First-principles data

At the RPBE level, Cu2FeSSe2 (P3m1) shows a DOS near E_F (about ±0.4 eV) of 0.484 states/eV per atom, a spin polarization around the Fermi energy of -10.66 % and a max. atomic spin moment m_s of 2.583 μB.
At the DFT (PBE) level, a two-dimensional crystal of NbSe2 (P63/mmc, No. 194) (1 monolayer) shows a DOS near E_F (about ±0.2 eV) of 0.871 states/eV per atom.
According to SevenNet-0 (machine-learned potential), the (0001) facet of ilmenite-type LiTaO3 (film 19.3 angstroms in thickness) has a surface energy γ of 0.27 J/m².
According to PET-OMat-S (machine-learned potential), the Zn_Cu defect in CuAu-ordered CuInS2 (1 of 8 replaced) has a substitution energy E_sub of -0.30 eV.
According to MACE-MPA-0 (machine-learned potential), the (110) facet of MgAg (Pm-3m, No. 221) (film 9.1 angstroms in thickness) has a surface energy γ of 0.78 J/m².
According to DFT (PBEsol), the S_As defect (site 2 of 3) in Ga2Al2As3Bi (Pm, No. 6) (1 of 12 replaced) (remark: doubtful) has a substitution energy E_sub of -0.25 eV.
According to PBE0@PBE, SiSSe (Pc, No. 7) has a calculated band gap of 3.74 eV.
According to DFT (LDA), the (100) facet of GeSiN2O (P21, No. 4) (film 19.2 angstroms in thickness) has a valence band maximum below the vacuum level of 7.18 eV.
At the DFT (PBEsol) level, Ga substituting for Mg in wurtzite MgO (P63mc) (1 in 18) shows a substitution energy E_sub of 3.05 eV.
At the DFT (PBEsol) level, the (11-20) surface of α-GeTe (R3m) (10.6 Å film) (remark: doubtful: it includes the strain energy of another functional's geometry) shows a surface energy γ of 0.41 J/m².
According to SevenNet-0 (machine-learned potential), Ni12AlGeSi2 (I4/mmm) has a V/N of 11.0 A^3/atom.
According to r2SCAN+rVV10, InGaSb2 (P3m1, No. 156) (remark: doubtful: it includes the strain energy of another functional's geometry) has a ΔH_f of -0.16 eV/atom.
According to DFT (r2SCAN), Al3GaAs4 (P-43m) has a highest zone-center phonon frequency of the computed cell of 381.7 1/cm and an excess enthalpy over a mechanical mixture of F-43m GaAs and F-43m AlAs of 3.005 meV per atom.
According to DFT (PBE), the V_Ga^{×} defect in GaSb-I (Sb-rich environment, 32 atoms per supercell) (remark: doubtful: it includes the strain energy of another functional's geometry) has a defect formation energy of 1.45 eV.
At the PBE+D3(BJ) level, a sheet of skippenite (Bi2Se2Te) (R-3m) (1 layer) shows a cleavage energy E_cl of 0.42 J/m².
At the DFT (PBE) level, Pb3GeSi8 (Cm) shows a V/N of 25.8 A^3/atom.